Tl2CuCrSe4 (C2/c) / HSE06 / computed gap of one spin 2.27 eV